First-principles data

Within a calculation of effective masses (r²SCAN on HSE06's structure, without spin-orbit coupling), rhombohedral Mg5SeS4 [R-3m] is found to have an energy of the lowest opposite-spin conduction state above the conduction band minimum of 0.00 eV, an energy separation to the next conduction band at the CBM of 1.14 eV, a minimum splitting between the top two valence bands near the VBM of 0.00 eV, a hole effective mass in the lightest direction of 0.74 m_e, an energy separation between the VBM and the opposite-spin valence band edge of 0.00 eV and an energy separation to the next band at the valence band maximum of 0.00 eV. Within r2SCAN, Cu3Sn4 [C2/m] is found to have a mean atomic volume of 19.7 A^3/atom. The (131) surface of La2NiRh2 [Cmce] was studied in RPBE (remark: on (131), next to La and Rh), where its DFT-RPBE N2 dissociation barrier starting from the gas-phase molecule equals 0.36 eV. low-temperature trilithium arsenate was studied in r2SCAN, where its bulk modulus equals 71 GPa. orthorhombic Na2SiAs2 [Ibam] was studied in rev-vdW-DF2, where its mean atomic volume equals 24.0 A^3/atom. Within r2SCAN, a hexagonal Hf4AlC3(10-10) slab [P63/mmc] is found to have a surface energy γ of 2.12 J/m². a tetragonal LaScGa(0 0 1) slab [P4/nmm] was studied in r²SCAN+rVV10, where its work function equals 2.39 eV. Within r²SCAN+rVV10, Ti(CO3)2 [R-3] is found to have a calculated Eg of 2.59 eV.